Relaxed structures from a DFT study of a Ga dangling bond (backed by two As and one O) near the interface of Al2O3 on cation-terminated In0.5Ga0.5As(001)

They can include metastable forms and reference structures, such as a clean host or a free molecule. Learned potentials proposed many of the starting structures, and made any amorphous part.

A reaction's end (Al58As48Ga28H2In28O98), relaxed in r2SCAN:
262
Lattice="11.849 0 0 0 11.7451 0 0.4268 0.5867 31.418" pbc="T T T"
In 6.542 5.644 0.032
In 0.485 0.111 0.091
Ga 9.106 3.141 0.106
O 7.901 10.603 0.141
Ga 2.688 3.317 0.254
In 11.44 6.617 0.286
In 6.151 0.069 0.467
Ga 2.93 9.176 0.875
Ga 8.995 9.284 0.869
As 4.403 4.754 1.516
As 7.666 1.821 1.662
As 10.274 4.717 1.664
As 1.706 1.68 1.837
As 1.565 7.474 1.835
As 7.553 7.479 1.754
As 10.57 10.786 1.899
As 4.444 10.64 2.015
In 0.071 3.231 3.129
In 5.943 3.282 3.082
Ga 9.042 0.379 3.232
Ga 3.124 6.09 3.195
Ga 8.905 6.085 3.249
In 6.022 8.975 3.294
In 0.107 9.121 3.331
Ga 3.03 0.361 3.405
As 1.712 4.646 4.636
As 7.661 10.553 4.625
As 4.486 1.812 4.721
As 10.332 1.851 4.714
As 7.541 4.643 4.692
As 4.356 7.601 4.73
As 10.318 7.581 4.677
As 1.71 10.56 4.796
In 6.061 0.258 6.136
In 0.118 6.137 6.121
Ga 8.982 9.087 6.134
In 11.912 0.324 6.168
Ga 3.062 3.23 6.162
Ga 8.943 3.243 6.181
In 5.998 6.15 6.175
Ga 3.052 9.092 6.228
As 7.614 1.746 7.635
As 1.694 1.769 7.626
As 4.405 4.685 7.64
As 10.344 4.696 7.609
As 1.673 7.614 7.636
As 7.605 7.644 7.613
As 4.444 10.569 7.632
As 10.328 10.559 7.607
Ga 3.06 0.291 9.081
Ga 8.983 0.281 9.089
In 6.013 3.219 9.103
In 11.928 3.223 9.1
Ga 3.045 6.152 9.087
Ga 8.987 6.173 9.063
In 6.014 9.095 9.116
In 11.914 9.091 9.088
As 1.662 4.723 10.549
As 7.627 4.713 10.537
As 1.668 10.573 10.527
As 10.349 1.733 10.568
As 4.413 1.755 10.561
As 4.421 7.588 10.556
As 10.341 7.604 10.56
As 7.618 10.574 10.556
Ga 3.009 9.06 11.949
In 6.06 0.333 12.032
Ga 8.993 3.248 12
Ga 3.029 3.25 11.978
Ga 8.966 9.078 11.995
In 11.945 0.27 12.064
In 6.044 6.156 12.06
In 11.934 6.158 12.076
As 4.396 10.526 13.336
As 1.657 1.845 13.467
As 7.64 1.84 13.493
As 4.409 4.668 13.468
As 10.355 4.662 13.534
As 7.649 7.635 13.52
As 1.666 7.667 13.526
As 10.318 10.504 13.475
Ga 3.076 0.296 14.722
Ga 9.033 0.338 14.892
Ga 3.055 6.145 14.902
In 5.985 9.153 14.869
In 6.004 3.258 15.011
Ga 8.978 6.108 15.009
In 11.812 9.019 15.04
In 11.9 3.205 15.099
As 1.609 10.73 16.185
As 4.522 1.486 16.295
As 7.48 10.765 16.265
As 1.771 4.715 16.448
As 4.481 7.59 16.36
As 10.308 1.669 16.54
As 7.692 4.605 16.498
As 10.383 7.449 16.636
Ga 2.888 9.082 17.383
Ga 8.763 9.111 17.464
Ga 3.067 2.903 17.568
In 6.419 6.458 17.728
In 0.373 0.519 17.948
O 1.521 8.021 18.135
In 6.094 0.36 18.221
Ga 8.946 2.985 18.313
In 0.5 6.195 18.253
O 7.388 8.156 18.363
O 1.635 2.116 18.549
O 4.308 3.331 18.933
O 7.784 1.395 18.968
O 2.821 10.031 19.084
O 8.759 10.145 19.107
O 3.315 6.041 19.486
O 4.374 0.688 19.613
Al 1.366 8.999 19.572
O 0.722 4.617 19.748
Al 4.543 4.873 19.703
Al 7.233 9.283 19.727
O 5.728 10.206 19.671
O 6.029 5.861 19.758
O 11.521 9.345 19.844
O 11.66 11.762 19.91
Al 1.192 2.955 20.026
Al 10.195 10.63 20.101
Al 4.067 10.77 20.133
Al 4.357 2.237 20.532
H 8.853 3.564 20.494
O 11.809 6.973 20.456
Al 7.986 1.415 20.734
O 11.57 2.462 20.857
O 2.277 8.335 20.946
O 6.308 2.337 20.969
Al 3.105 6.828 20.982
O 9.589 0.468 21.123
O 2.6 2.897 21.086
Al 0.496 5.536 21.216
O 7.229 8.205 21.181
O 4.645 4.094 21.334
Al 6.203 6.739 21.319
Al 11.037 8.349 21.334
O 8.826 3.091 21.379
O 9.617 9.54 21.408
Al 11.49 0.776 21.585
O 3.246 10.617 21.811
O 7.345 11.949 21.939
Al 10.52 3.277 22.01
O 2.143 5.665 21.99
O 4.561 6.941 21.97
Al 6.272 3.797 22.062
O 4.334 1.239 22.177
O 11.041 4.93 22.254
O 1.284 0.882 22.41
Al 3.034 4.074 22.432
O 6.88 5.448 22.362
O 9.926 7.39 22.471
Al 8.524 8.558 22.484
O 0.366 9.053 22.532
Al 2.186 9.252 22.472
Al 6.003 1.102 22.645
Al 9.023 11.501 22.808
Al 2.92 12.101 22.82
O 10.9 11.444 23.029
O 11.09 2.334 23.334
O 6.529 2.717 23.409
Al 10.315 6.045 23.507
O 1.637 3.725 23.621
O 2.907 8.087 23.633
O 4.231 4.717 23.658
O 8.576 9.973 23.664
Al 1.091 2.02 23.825
Al 3.838 6.549 23.774
O 7.633 7.691 23.824
Al 11.84 10.224 23.827
O 8.876 1.206 23.932
Al 7.296 5.996 24.046
O 1.826 10.321 24.079
O 8.974 5.169 24.222
O 6.209 0.462 24.39
O 2.84 1.274 24.368
O 11.79 6.356 24.46
Al 7.369 1.777 24.625
Al 1.21 5.092 24.739
O 5.303 6.791 24.727
Al 10.352 1.677 24.935
Al 8.203 8.94 25.091
Al 2.433 8.966 25.1
O 2.688 5.895 25.226
O 11.048 9.553 25.247
O 12.132 1.419 25.269
Al 5.05 4.679 25.263
O 6.821 4.792 25.251
O 6.376 9.537 25.384
O 9.501 7.553 25.549
Al 8.562 4.146 25.717
Al 11.434 7.767 25.719
O 10.267 3.36 25.805
Al 3.726 1.463 25.901
Al 5.422 8.148 25.89
Al 6.107 11.215 25.866
O 4.643 3.04 25.974
O 7.86 2.526 26.082
O 1.276 8.301 26.218
O 3.757 8.738 26.221
O 9.762 0.492 26.274
O 1.066 4.295 26.322
O 4.601 11.797 26.544
O 8.613 9.693 26.692
Al 10.309 10.501 26.711
Al 0.776 1.032 26.878
O 4.553 5.369 26.924
Al 2.648 5.091 27.037
O 2.428 1.485 27.141
Al 11.449 3.657 27.112
O 11.163 6.565 27.065
Al 9.399 6.651 27.064
O 6.588 7.467 27.082
O 12.116 11.163 27.088
O 6.978 12.047 27.209
O 8.74 5.044 27.26
Al 8.484 1.279 27.389
Al 2.627 8.09 27.612
Al 4.887 3.661 27.751
O 11.571 2.057 27.886
O 1.942 6.445 27.982
Al 7.642 8.837 28.036
Al 5.619 6.337 28.147
O 3.136 3.804 28.226
O 10.834 9.441 28.219
O 4.184 7.559 28.43
O 6.062 9.714 28.427
Al 5.444 12.09 28.366
O 4.947 2.082 28.468
O 6.288 4.618 28.488
Al 12.132 6.202 28.464
O 8.875 7.464 28.47
O 8.802 2.666 28.551
Al 12.226 10.397 28.644
Al 8.032 4.224 28.734
O 11.776 4.489 28.7
O 1.98 9.516 28.701
Al 3.114 1.948 28.779
O 9.266 12.048 28.828
O 3.738 11.896 29.156
Al 10.599 1.391 29.256
Al 5.213 8.573 29.441
Al 9.999 8.469 29.471
O 8.444 9.503 29.519
O 6.216 7.128 29.749
O 11.449 7.183 29.689
O 11.774 11.756 29.741
Al 3.042 10.471 29.777
Al 8.103 11.161 29.804
O 6.544 12.02 29.838
O 1.737 2.12 29.921
Al 0.661 3.53 30.039
O 8.346 4.761 30.441
O 10.912 2.672 30.579
O 4.202 9.386 30.597
H 4.144 3.239 30.698
O 1.517 4.652 31.069
O 10.468 8.819 31.184
O 2.152 10.775 31.258

A reaction's end (Al58As48Ga28H2In28O98), relaxed in r2SCAN:
262
Lattice="11.849 0 0 0 11.7451 0 0.4268 0.5867 31.418" pbc="T T T"
In 6.539 5.632 0.025
In 0.465 0.111 0.064
Ga 9.107 3.14 0.108
O 7.9 10.599 0.127
Ga 2.675 3.314 0.238
In 11.442 6.614 0.284
In 6.155 0.065 0.46
Ga 2.923 9.174 0.863
Ga 8.995 9.281 0.858
As 4.403 4.739 1.513
As 7.671 1.814 1.663
As 10.279 4.713 1.664
As 7.557 7.47 1.747
As 1.701 1.668 1.819
As 1.569 7.469 1.832
As 10.572 10.778 1.892
As 4.446 10.63 2.005
In 0.078 3.221 3.126
In 5.949 3.274 3.085
Ga 9.048 0.369 3.232
Ga 3.132 6.083 3.192
Ga 8.91 6.078 3.249
In 6.027 8.968 3.289
In 0.111 9.117 3.328
Ga 3.033 0.354 3.394
As 1.723 4.636 4.635
As 7.669 10.541 4.626
As 4.492 1.798 4.718
As 10.343 1.838 4.714
As 7.552 4.632 4.696
As 4.367 7.59 4.73
As 10.328 7.571 4.679
As 1.72 10.551 4.794
In 6.072 0.247 6.138
In 0.131 6.127 6.123
Ga 8.993 9.075 6.138
In 11.925 0.313 6.172
Ga 3.075 3.22 6.163
Ga 8.959 3.227 6.185
In 6.01 6.14 6.179
Ga 3.064 9.082 6.229
As 7.632 1.729 7.641
As 1.711 1.757 7.631
As 4.421 4.671 7.646
As 10.365 4.676 7.614
As 1.691 7.598 7.642
As 7.62 7.63 7.619
As 10.345 10.544 7.614
As 4.461 10.553 7.636
Ga 3.08 0.278 9.085
Ga 9.001 0.262 9.101
In 6.034 3.206 9.109
In 11.954 3.212 9.115
Ga 3.065 6.138 9.099
Ga 9.005 6.151 9.063
In 6.032 9.082 9.126
In 11.932 9.075 9.096
As 7.646 4.7 10.547
As 1.693 10.556 10.533
As 4.439 1.736 10.566
As 10.37 1.72 10.578
As 1.696 4.704 10.573
As 4.444 7.571 10.571
As 10.367 7.569 10.56
As 7.641 10.548 10.575
In 6.083 0.317 12.045
Ga 3.076 3.231 12.001
Ga 9.014 3.236 12.011
Ga 3.033 9.047 11.964
Ga 8.989 9.026 12
In 11.973 0.254 12.067
In 6.066 6.138 12.081
In 11.959 6.138 12.096
As 4.427 10.505 13.356
As 1.695 1.822 13.473
As 7.666 1.825 13.504
As 4.462 4.637 13.513
As 1.698 7.648 13.544
As 10.351 10.455 13.451
As 10.38 4.641 13.555
As 7.675 7.599 13.559
Ga 3.115 0.283 14.74
Ga 9.061 0.278 14.85
Ga 3.086 6.122 14.921
In 6.015 9.137 14.901
In 6.079 3.246 15.079
In 11.935 3.172 15.104
Ga 9.011 6.07 15.057
In 11.846 9.012 15.051
As 1.654 10.709 16.206
As 4.541 1.491 16.324
As 7.491 10.787 16.278
As 4.517 7.557 16.385
As 10.359 1.569 16.48
As 1.774 4.712 16.462
As 7.784 4.561 16.614
As 10.389 7.471 16.654
Ga 2.917 9.047 17.405
Ga 8.768 9.142 17.486
Ga 3.086 2.92 17.588
In 6.466 6.447 17.768
In 0.413 0.487 17.98
In 0.469 6.21 18.244
O 1.527 8.012 18.154
In 6.108 0.402 18.27
Ga 9.118 2.831 18.346
O 7.394 8.184 18.383
O 1.611 2.152 18.566
O 7.842 1.422 18.988
O 4.313 3.345 18.953
O 2.828 10.02 19.09
O 8.764 10.182 19.13
O 3.353 6.028 19.517
O 4.328 0.714 19.608
Al 1.369 8.997 19.585
Al 7.23 9.316 19.744
O 5.73 10.254 19.678
O 0.702 4.669 19.772
Al 4.584 4.864 19.767
O 6.066 5.862 19.783
H 10.759 2.627 19.902
O 11.542 9.427 19.866
Al 1.229 3.034 20.018
O 11.608 11.889 19.963
Al 10.196 10.696 20.124
Al 4.052 10.798 20.133
O 11.78 7.018 20.472
Al 4.383 2.257 20.563
O 11.356 2.614 20.729
Al 7.981 1.481 20.779
O 6.262 2.228 20.929
Al 3.108 6.831 20.995
O 2.269 8.333 20.959
O 2.587 2.96 21.103
O 9.575 0.544 21.187
O 7.219 8.235 21.193
Al 0.452 5.579 21.252
Al 6.209 6.743 21.346
Al 11.025 8.401 21.345
O 4.745 4.054 21.369
O 9.613 9.604 21.43
O 8.531 3.137 21.549
Al 11.382 0.865 21.717
O 3.198 10.636 21.796
Al 6.663 3.722 21.93
O 2.123 5.689 21.997
O 4.562 6.953 21.986
O 7.332 11.942 21.954
Al 10.199 3.392 22.068
O 4.291 1.232 22.179
O 10.969 4.962 22.269
O 1.245 0.972 22.365
Al 3.083 4.115 22.433
O 6.915 5.468 22.364
O 9.918 7.445 22.48
Al 8.507 8.589 22.492
O 0.357 9.082 22.543
Al 2.173 9.265 22.472
Al 5.969 1.112 22.626
Al 8.967 11.512 22.834
Al 2.87 12.116 22.802
O 10.863 11.465 23.107
O 11.037 2.303 23.168
O 6.491 2.724 23.385
Al 10.279 6.11 23.538
O 1.62 3.767 23.609
O 2.907 8.125 23.643
O 4.177 4.768 23.698
O 8.554 9.985 23.687
Al 1.102 2.074 23.808
Al 3.836 6.583 23.806
O 7.632 7.702 23.829
Al 11.824 10.232 23.849
O 8.833 1.217 23.951
Al 7.258 6.013 24.048
O 1.812 10.362 24.08
O 8.959 5.168 24.209
O 6.168 0.476 24.387
O 2.799 1.294 24.352
O 11.785 6.391 24.45
Al 7.317 1.802 24.619
Al 1.207 5.131 24.73
O 5.322 6.826 24.722
Al 10.323 1.657 24.896
Al 8.191 8.938 25.099
Al 2.433 9.007 25.106
O 12.101 1.465 25.219
Al 5.058 4.631 25.238
O 6.818 4.791 25.251
O 2.657 5.957 25.255
O 11.035 9.547 25.256
O 6.374 9.546 25.393
O 9.504 7.533 25.53
O 10.257 3.353 25.745
Al 8.552 4.144 25.699
Al 11.442 7.778 25.723
Al 3.708 1.452 25.881
Al 5.42 8.162 25.902
Al 6.084 11.222 25.852
O 4.649 3.01 25.956
O 7.839 2.53 26.085
O 1.277 8.328 26.22
O 3.757 8.763 26.223
O 1.051 4.31 26.301
O 9.755 12.23 26.256
O 4.576 11.789 26.536
O 8.614 9.676 26.698
Al 10.297 10.499 26.712
Al 0.749 1.051 26.835
O 4.559 5.35 26.895
Al 2.642 5.107 27.02
O 2.405 1.488 27.115
Al 11.429 3.668 27.077
Al 9.405 6.644 27.055
O 11.169 6.573 27.061
O 6.599 7.461 27.076
O 12.108 11.176 27.058
O 8.765 5.027 27.25
O 6.957 12.046 27.197
Al 8.472 1.265 27.365
Al 2.622 8.096 27.602
Al 4.882 3.654 27.732
O 11.549 2.068 27.85
O 1.939 6.451 27.984
Al 7.644 8.82 28.04
Al 5.626 6.321 28.125
O 3.128 3.805 28.197
O 10.839 9.446 28.214
O 4.188 7.548 28.401
O 6.067 9.697 28.433
Al 5.431 12.093 28.36
O 4.932 2.081 28.459
O 8.837 2.649 28.539
O 6.299 4.601 28.462
Al 12.131 6.199 28.462
O 8.884 7.453 28.464
Al 12.225 10.419 28.622
Al 8.045 4.207 28.721
O 11.764 4.487 28.678
O 1.974 9.525 28.687
Al 3.097 1.949 28.755
O 9.25 12.029 28.799
O 3.725 11.896 29.143
Al 10.555 1.42 29.22
Al 5.206 8.555 29.432
Al 10.008 8.466 29.466
O 8.447 9.488 29.521
O 6.207 7.106 29.739
O 11.446 7.176 29.687
O 11.755 11.778 29.712
Al 3.036 10.47 29.766
Al 8.093 11.148 29.79
O 6.537 12.017 29.829
O 1.728 2.127 29.902
Al 0.648 3.532 30.02
O 8.345 4.743 30.43
O 10.901 2.677 30.565
O 4.189 9.373 30.582
H 4.133 3.255 30.673
O 1.505 4.653 31.054
O 10.476 8.819 31.179
O 2.145 10.777 31.247

A reaction's end (Al58As48Ga28H2In28O98), relaxed in HSE06:
262
Lattice="11.849 0 0 0 11.7451 0 0.4268 0.5867 31.418" pbc="T T T"
In 6.516 5.651 0.037
In 0.511 0.096 0.106
Ga 9.084 3.135 0.083
O 7.882 10.586 0.136
Ga 2.682 3.307 0.25
In 11.417 6.615 0.285
In 6.15 0.052 0.473
Ga 2.937 9.162 0.859
Ga 8.976 9.27 0.86
As 4.405 4.736 1.521
As 7.658 1.811 1.658
As 10.266 4.705 1.655
As 1.702 1.677 1.844
As 1.553 7.47 1.826
As 7.538 7.467 1.764
As 10.567 10.769 1.887
As 4.446 10.624 2.019
In 0.06 3.226 3.126
In 5.946 3.269 3.085
Ga 9.041 0.37 3.224
Ga 3.115 6.083 3.187
Ga 8.904 6.073 3.248
In 6.018 8.966 3.304
In 0.103 9.114 3.327
Ga 3.031 0.35 3.406
As 1.701 4.64 4.631
As 7.655 10.547 4.625
As 4.488 1.804 4.721
As 10.332 1.842 4.712
As 7.535 4.635 4.692
As 4.352 7.589 4.729
As 10.319 7.574 4.675
As 1.7 10.553 4.793
In 6.06 0.252 6.135
In 0.114 6.131 6.119
Ga 8.979 9.08 6.132
In 11.909 0.318 6.165
Ga 3.057 3.224 6.158
Ga 8.941 3.235 6.18
In 5.994 6.141 6.172
Ga 3.047 9.084 6.226
As 7.606 1.741 7.634
As 1.685 1.764 7.623
As 4.404 4.68 7.638
As 10.344 4.691 7.608
As 1.664 7.607 7.636
As 7.596 7.637 7.61
As 4.444 10.563 7.628
As 10.329 10.555 7.606
Ga 3.056 0.286 9.078
Ga 8.98 0.277 9.088
In 6.008 3.215 9.1
In 11.924 3.218 9.097
Ga 3.042 6.147 9.087
Ga 8.982 6.168 9.062
In 6.01 9.09 9.112
In 11.911 9.088 9.086
As 1.654 4.717 10.547
As 7.617 4.708 10.535
As 1.66 10.569 10.527
As 10.35 1.73 10.566
As 4.412 1.75 10.557
As 4.421 7.587 10.555
As 10.341 7.602 10.556
As 7.608 10.57 10.552
In 6.054 0.329 12.029
Ga 3.025 3.244 11.976
Ga 8.989 3.244 11.999
Ga 3.005 9.058 11.951
Ga 8.962 9.076 11.991
In 11.943 0.269 12.062
In 6.04 6.153 12.056
In 11.931 6.158 12.07
As 4.395 10.527 13.339
As 1.653 1.838 13.469
As 7.63 1.833 13.49
As 4.408 4.665 13.463
As 10.354 4.664 13.525
As 7.64 7.635 13.516
As 1.658 7.664 13.525
As 10.317 10.505 13.471
Ga 3.075 0.293 14.736
Ga 9.026 0.331 14.891
Ga 3.052 6.14 14.901
In 5.982 9.153 14.866
In 5.999 3.258 15.003
Ga 8.976 6.111 15.001
In 11.811 9.025 15.033
In 11.897 3.209 15.084
As 1.599 10.728 16.198
As 4.53 1.49 16.303
As 7.474 10.757 16.271
As 1.763 4.707 16.447
As 4.482 7.589 16.354
As 10.308 1.679 16.522
As 7.68 4.613 16.484
As 10.39 7.448 16.625
Ga 2.884 9.073 17.387
Ga 8.761 9.097 17.466
Ga 3.064 2.899 17.579
In 6.412 6.457 17.729
In 0.358 0.536 17.938
O 1.52 8.012 18.144
In 6.101 0.357 18.226
In 0.498 6.192 18.247
Ga 8.946 2.996 18.316
O 7.383 8.147 18.365
O 1.627 2.116 18.554
O 4.301 3.326 18.946
O 7.769 1.389 18.984
O 2.835 10.014 19.088
O 8.766 10.125 19.106
O 3.315 6.032 19.497
O 4.385 0.682 19.619
Al 1.376 8.989 19.58
O 0.71 4.613 19.748
Al 4.54 4.866 19.714
Al 7.236 9.273 19.727
O 5.738 10.207 19.675
O 6.022 5.856 19.755
O 11.541 9.351 19.864
O 11.639 11.766 19.887
Al 1.193 2.956 20.032
Al 10.196 10.619 20.103
Al 4.075 10.765 20.136
Al 4.358 2.23 20.541
H 8.844 3.581 20.534
O 11.808 6.969 20.452
Al 7.986 1.416 20.744
O 11.577 2.454 20.868
O 6.305 2.343 20.989
Al 3.103 6.817 20.989
O 2.285 8.327 20.951
O 9.588 0.456 21.125
O 2.599 2.894 21.093
Al 0.489 5.534 21.213
O 7.228 8.193 21.18
O 4.635 4.091 21.343
Al 6.201 6.728 21.317
Al 11.046 8.343 21.338
O 8.841 3.079 21.388
O 9.62 9.519 21.399
Al 11.493 0.762 21.572
O 3.246 10.617 21.808
Al 10.531 3.269 22.02
O 2.135 5.658 21.991
O 4.562 6.931 21.969
O 7.352 11.961 21.955
Al 6.247 3.796 22.088
O 4.337 1.231 22.185
O 11.04 4.926 22.257
O 1.283 0.879 22.413
Al 3.028 4.074 22.435
O 6.876 5.442 22.365
O 9.932 7.383 22.472
Al 8.53 8.547 22.479
O 0.374 9.04 22.537
Al 2.193 9.249 22.47
Al 6.005 1.104 22.654
Al 9.032 11.499 22.808
Al 2.918 12.098 22.823
O 10.912 11.432 23.01
O 11.092 2.342 23.353
O 6.531 2.712 23.421
Al 10.316 6.043 23.513
O 1.641 3.721 23.626
O 2.915 8.084 23.626
O 4.236 4.718 23.657
O 8.584 9.966 23.651
Al 1.086 2.018 23.824
Al 3.846 6.548 23.772
O 7.637 7.69 23.825
Al 11.849 10.219 23.819
O 8.896 1.192 23.94
Al 7.3 5.995 24.047
O 1.833 10.314 24.07
O 8.973 5.175 24.232
O 6.224 0.461 24.399
O 2.839 1.268 24.373
O 11.789 6.352 24.464
Al 7.389 1.768 24.618
Al 1.213 5.093 24.735
O 5.305 6.797 24.728
Al 10.352 1.694 24.957
Al 8.211 8.945 25.084
Al 2.437 8.957 25.088
O 6.817 4.797 25.249
O 2.691 5.893 25.217
O 11.06 9.561 25.245
O 12.132 1.433 25.276
Al 5.048 4.691 25.265
O 6.385 9.547 25.392
O 9.51 7.562 25.544
Al 8.56 4.156 25.728
Al 11.436 7.771 25.716
O 10.269 3.375 25.825
Al 3.729 1.474 25.904
Al 5.428 8.156 25.888
Al 6.122 11.225 25.883
O 4.631 3.058 25.979
O 7.877 2.529 26.062
O 1.282 8.303 26.21
O 3.76 8.744 26.208
O 9.77 0.508 26.298
O 1.066 4.309 26.322
O 4.621 11.824 26.553
O 8.625 9.704 26.677
Al 10.319 10.511 26.704
Al 0.781 1.044 26.877
O 4.544 5.383 26.921
Al 2.646 5.1 27.03
O 2.432 1.491 27.143
Al 11.459 3.666 27.119
O 11.161 6.578 27.067
Al 9.399 6.667 27.06
O 6.589 7.478 27.082
O 12.123 11.176 27.084
O 6.991 12.062 27.225
O 8.722 5.072 27.26
Al 8.489 1.312 27.406
Al 2.635 8.099 27.6
Al 4.873 3.681 27.751
O 11.582 2.066 27.895
O 1.946 6.457 27.974
Al 7.653 8.856 28.025
Al 5.613 6.355 28.143
O 3.126 3.818 28.223
O 10.847 9.455 28.212
O 4.188 7.575 28.418
O 6.079 9.718 28.426
Al 5.451 12.127 28.369
O 4.941 2.108 28.474
O 8.722 2.703 28.54
O 6.26 4.646 28.492
Al 12.138 6.213 28.459
O 8.88 7.485 28.464
Al 0.399 10.396 28.627
Al 7.998 4.257 28.734
O 11.785 4.501 28.701
O 1.999 9.529 28.685
Al 3.113 1.962 28.779
O 9.278 12.098 28.862
O 3.748 11.912 29.153
Al 10.663 1.358 29.273
Al 5.222 8.582 29.428
Al 10.006 8.486 29.459
O 8.466 9.536 29.492
O 11.469 7.201 29.685
O 11.813 11.74 29.746
O 6.205 7.134 29.755
Al 3.059 10.483 29.764
Al 8.102 11.184 29.796
O 6.542 12.037 29.845
O 1.734 2.121 29.922
Al 0.66 3.53 30.038
O 8.318 4.777 30.448
O 10.905 2.674 30.565
O 4.211 9.391 30.583
H 4.139 3.227 30.69
O 1.514 4.639 31.077
O 10.443 8.797 31.183
O 2.174 10.777 31.248
